PbFeBr4 (C2/m) | r2SCAN+rVV10 | largest local moment 3.55 μ_B | magnetization 0.00 T | ferromagnetic stabilization energy relative to the lowest competing magnetic order -2 meV per magnetic atom
Fe$_3$CoSi$_4$ (R3), spin-unpolarized | r²SCAN | E$_{form}$ -0.30 eV per atom
Al(OH)F$_2$·H$_2$O (Cm) | r2SCAN+rVV10 | calculated density 2.54 g/cc | energy above the convex hull of competing phases 18 meV atom⁻¹ | E$_{coh}$ per atom 4.53 eV per atom
Rb$_2$NiVS$_4$ (Fddd) | r2SCAN+rVV10 | largest local moment 0.79 μ_B | magnetization 0.00 T | ferromagnetic stabilization energy relative to the lowest competing magnetic order -2 meV per magnetic atom
1T-palladium diselenide, compare: structure | BEEF-vdW against the same structure | BEEF-vdW energy difference, this structure minus the lower one in its trial report 28 meV atom⁻¹
Li$_2$Cr$_3$WO$_8$ (Cc) | r2SCAN+U (remark: the magnetic order is undecided) | largest local moment 2.41 μ_B | magnetization 0.33 T | ferromagnetic stabilization energy relative to the lowest competing magnetic order -17 meV per magnetic atom
Na$_2$LiFeF$_6$ (P2$_1$/c) | r2SCAN+U | largest local moment 4.08 μ_B | magnetization 0.00 T | ferromagnetic stabilization energy relative to the lowest competing magnetic order -1 meV per magnetic atom
LuNi$_4$C (P6/mmm) | PBEsol+DMFT at 600 K with a fixed double counting, paramagnetic | paramagnetic DMFT band gap 0.0 eV | DMFT mass enhancement 1.3 | Sommerfeld constant per formula unit calculated within DMFT 18.6 mJ/(mol K²) | maximum DMFT instantaneous local moment √⟨m_z²⟩ 1.05 μ_B | largest persistent on-site moment along one axis in the paramagnetic DMFT solution 0.1 μ_B
cesium cadmium nitrite (R3) | GGA-PBE | computed energy band gap 2.42 eV
Fe$_7$GaN$_2$ (Fm$\bar{3}$m) | r²SCAN | calculated density 7.42 g/cc | energy above the convex hull of competing phases 122 meV atom⁻¹ | E$_{coh}$ per atom 4.57 eV per atom | D(E$_F$) 0.62 per eV per atom
Ce$_2$MnFe$_3$ (R$\bar{3}$m) | r²SCAN | largest local moment 3.19 μ_B | magnetization 0.80 T | unsigned degree of spin polarisation at E$_F$ 75 %
Ir$_2$Si (Pnma), compare: mixture | GGA-PBE | DFT-PBE energy gap E$_g$ 0.00 eV
LuTa4B4 (Immm) | GGA-PBE | net spin moment 0.00 Bohr magnetons per atom
Ba$_3$In$_2$O$_6$ (I4/mmm) | GGA-PBE | calculated density 6.24 g/cc | energy above the convex hull of competing phases -5 meV atom⁻¹ | E$_{coh}$ per atom 4.77 eV per atom
ScAuSi (P$\bar{6}$m2) | r2SCAN+rVV10 | net spin moment 0.00 Bohr magnetons per atom
BaAg2Al2 (I4/mmm) | GGA-PBE | calculated density 5.55 g/cc | energy above the convex hull of competing phases 67 meV atom⁻¹ | E$_{coh}$ per atom 2.99 eV per atom | D(E$_F$) 0.55 per eV per atom